First-principles data

PBE gives Ti<sub>4</sub>Mo<sub>4</sub>C<sub>5</sub> (Cm) (-1% (010) biaxial strain) a distance from carbon to the furthest atom in its first coordination sphere of 2.174 Å and a strain along the (010) plane normal of 0.688 %.